DFT results

| crystal | symmetry | theory | electron effective mass [electron masses] |
|---|---|---|---|
| ordered In0.4Ga0.6N | No. 160 | HSE06 | 0.13 |
| Ba2AuO2F | No. 166 | HSE06 | 0.70 |